{"compound": "ScCo₄Sn₆", "space_group": "I4̄2m", "method": "r²SCAN", "ρλ along the worst axis [×10⁻¹⁶ Ω m²]": 29.3, "spin polarization of the current [%]": 37}
{"compound": "Y₃NiPt₂Pb₃", "space_group": "P6̄2m", "method": "r²SCAN", "per-atom electron population of the occupied Y(4d) states": 2.0, "Y 4d-band center vs. EF (occupied states) [eV]": -2.70, "per-atom electron population of the occupied Ni(3d) states": 8.9, "Ni 3d-band center vs. EF (occupied states) [eV]": -1.92, "per-atom electron population of the occupied Pt(5d) states": 9.0, "Pt 5d-band center vs. EF (occupied states) [eV]": -3.48}